hydroxylated α-Al2O3(0001), with 15.3 bridging OH per nm², C atom (in C3H8HfN; bonded to 3 H and N) of the adsorbed product of the step O-H* + (O)2Hf(NEtMe)2* → (O)3Hf(NEtMe)* + HNEtMe (earlier: Hf(NEtMe)4 binds at O-H and loses NEtMe as HNEtMe, then the grafted group loses NEtMe as HNEtMe to another O-H), coverage 0.73 per nm²
functional: PBEsol ΔSCF on r2SCAN+rVV10 geometries
remark: not checked against measurements; the product may have lower forms
ΔBE(C 1s) relative to C bonded to 3 H and 1 N in Hf(NEtMe)4(g): -0.97 eV

gadolinium-doped wurtzite AlN (8.33% of cation sites), (0001) film, biaxial strain ε = +1%, one Al<sub>44</sub>Gd<sub>4</sub>N<sub>48</sub> quasirandom cell, lowest-lying unconstrained +P to −P path found, 48 f.u.
functional: DFT (LDA)
remark: not checked against measurements
switching barrier E<sub>b</sub>: 70.0 meV per formula unit